DFT results

| Compound | Case | Method | Remark | Total-energy change from initial to final state [eV] |
|---|---|---|---|---|
| Si DB with three C nearest neighbours near the interface of SiO2/4H-SiC, polar faces | 0.8 Å into the 4H-SiC from interface 1, the Si face, (0001), of 4H-SiC against SiO2, total charge 0, reaction: Si• + NH3 → Si-NH2 + H | LC-ωPBE | one path at one site in one model; an end point may not be fully relaxed; the path dips below its start; not checked against measurements | 1.78 |